HISS predicts that C$_2$H$_9$N$_4$Te$_4$P (space group #9) has a theoretical lowest direct bandgap of 1.925 eV and a hole conductivity effective mass (directional harmonic mean) of 0.887 m_e.

r2SCAN meta-GGA predicts that Au$_2$TlKI$_4$ (space group #23) has a hole conductivity effective mass (directional harmonic mean) of 1.911 m_e.

HSE06 hybrid DFT predicts that Sn$_3$PdAu$_3$ (space group #148) has a theoretical E$_g$ of 0.00 eV.

BLYP predicts that Ga$_5$InHg$_2$Sr$_2$ (space group #5) has an average volume per atom of 26.3 Å³/atom.

HSE06 hybrid DFT gives CrV3P4 (space group Pm) (+1% biaxial strain in the (001) plane) an average volume per atom of 12.8 Å³/atom.

r2SCAN meta-GGA predicts that Ti2PdNi3Al2 (space group P3m1) has a D$_{calc}$ of 6.521 g/cc, a nearest-neighbor distance averaged over all atoms of 2.442 Å, an a of 4.039 Å, a unit-cell edge length c of 7.789 Å and an average distance from the Ti site to its 14 nearest neighbors of 2.816 Å.

MS0 gives Ni2CuSn (space group Ama2) (at 4 GPa) a DOS within ~0.2 eV of E$_F$ of 0.560 states/eV per atom.

HSE06 hybrid DFT gives SnCu2SeS2 (space group C2/m) a theoretical E$_g$ of 0.00 eV.

r2SCAN meta-GGA predicts that CoReSe4 (space group Cmmm, No. 65) has an average volume per atom of 19.6 Å³/atom.

HSE06 hybrid DFT gives FeCsO$_6$I (space group #149) (P = 5 GPa) a theoretical E$_g$ of 3.16 eV.

SevenNet-0 (machine-learned potential) gives Bi$_2$AcLi$_2$Ag (space group #164) a formation energy per atom of -0.56 eV/atom.

vdW-DF predicts that Co$_6$TiGe$_6$ (space group #191) (-1.5% [0001] uniaxial strain) has a DOS within ~0.4 eV of E$_F$ of 0.891 states/eV per atom, an E$_{strain}$ of 2.164 meV per atom and an applied uniaxial stress (σ > 0 for tension) of -3.820 GPa.